{"formula": "(10-10) surface of GaN, capped with one NH₂ per top-layer Ga and one H per top-layer N, after uptake of 2.0 HCl per nm²", "case": "cell area 0.99 nm²", "xc": "r2SCAN+rVV10", "remark": "from a provisional projection", "⟨ICOHP⟩ of H–N bonds, added H bound to 1 N [eV]": -8.43, "mean hydrogen–nitrogen bond order (ICOBI) for added hydrogen bound to 1 N": 0.75}
{"formula": "a rearranged form of α-cristobalite SiO2(101) with NH2, after adsorbing 3.7 HCl per nm²", "case": "1.63 nm² cell", "xc": "r2SCAN+rVV10", "remark": "from a provisional projection; the surface is metastable, as it has a lower form", "⟨ICOHP⟩ of H–N bonds, added H bound to 1 N [eV]": -8.18, "mean hydrogen–nitrogen bond order (ICOBI) for added hydrogen bound to 1 N": 0.74}